DFT results

formula & symmetry & functional & result \\
\hline
TiSi2(010) (Cmcm) on a HfO2(110) (Fm-3m) substrate, lattice match 2 & - & r2SCAN+rVV10 & minimum distance across the interface d_min 2.09 Å; interfacial dipole energy 1.15 eV \\
ErAuSn(110) (F-43m) on a CuGaSe2(110) (I-42d) substrate & - & r2SCAN+rVV10 & work of separation 1.35 J m-2; minimum distance across the interface d_min 2.45 Å; interfacial dipole energy -0.699 eV \\
CaMg2N2(10-11) (P-3m1) on a BaMgF4(010) (Cmc21) substrate & - & r2SCAN+rVV10 & work of separation 0.593 J m-2; minimum distance across the interface d_min 2.05 Å; interfacial dipole energy -0.0905 eV \\
Nb3B4(001) (Immm) on an YSe(100) (Fm-3m) substrate & - & r2SCAN+rVV10 & work of separation 1.97 J m-2; minimum distance across the interface d_min 2.65 Å; contact potential difference Φ(Nb3B4) − Φ(YSe) 1.40 eV \\
Cr3Si(110) (Pm-3n) on a Cu(100) (Fm-3m) substrate, lattice match 3 & - & r2SCAN+rVV10 & work of separation 4.18 J m-2; minimum distance across the interface d_min 2.34 Å; contact potential difference Φ(Cr3Si) − Φ(Cu) -0.463 eV \\
As3 Cd2 Ge2 N1 & No. 5 & r²SCAN & magnetic moment 0.0 Bohr magnetons per atom \\
ZrSi2(001) (Cmcm) on an AgScSe2(10-12) (P-3m1) substrate & - & r2SCAN+rVV10 & minimum distance across the interface d_min 2.41 Å; interfacial dipole energy -0.0609 eV \\
AlInP2(112) (P-4m2) [zincblende (110)] on a SnO2(100) (P42/mnm) substrate & - & r2SCAN+rVV10 & work of separation 1.26 J m-2; minimum distance across the interface d_min 1.68 Å; interfacial dipole energy -0.552 eV \\